First-principles data

When an O atom (bonded to 3 In; 3.38 Å from the defect) at an O vacancy holding one H (charge -1; as H on metal; the missing O was bonded to 2 In and 1 Zn; nearest metals In at 1.4 Å, In at 2.4 Å, Zn at 2.6 Å, Ga at 3.1 Å and In at 3.7 Å) in low-density amorphous InGaZnO₄ (4.75 g/cm³) is calculated with HSE06 on r2SCAN geometries (remark: such values missed their lab check; a learned potential made the glass; metals trap two of the electrons, and in HSE06 such forms are almost never as stable as charge +1), the C_Q (e²qQ/h) of ¹⁷O is 6.03 MHz.